DFT results

1. Ca2TiMoO6 (P4/mmm): GGA-PBE density of states at the Fermi level 0.239 states/eV per atom